| Crystal | System | Theory | Remark | Result |
|---|---|---|---|---|
| SiO2 (amorphous, 4.1 surface OH per nm²) | O atom (in C3H9O3Si; bonded to C and Si; one of 2 alike) of the adsorbed product of the step O-H* + SiPh(OMe)3 → O-Si(OMe)3* + C6H6, coverage 0.69 per nm² | r2SCAN on r2SCAN+rVV10 geometries | one small patch, and a learned potential made the glass; the surface is metastable, as it has a lower form; the product may have lower forms | O Bader charge (ground state) -1.39 e; QTAIM charge of O in the presence of the core hole, including the hole's charge -0.77 e; change in adsorbate Bader electron population from the ground state to the core-hole state (overestimates electron transfer) 0.08; peak-to-peak variation of the initial-state oxygen 1s shift among like atoms 0.08 eV |
| hydroxylated monoclinic ZrO2(001), with 7.5 bridging OH per nm² | surface O atom (bonded to 2 Zr; accepting an H bond from O; 0.3 Å below the surface's top heavy atom; one of 4 alike) | r2SCAN on r2SCAN+rVV10 geometries | - | O Bader charge (ground state) -1.24 e; QTAIM charge of O in the presence of the core hole, including the hole's charge -0.76 e |